Calculated properties

RPBE run on SnGeSi2O8 [P1] (remark: doubtful: it includes the strain energy of another functional's geometry) finished: E_f = -1.9 eV/atom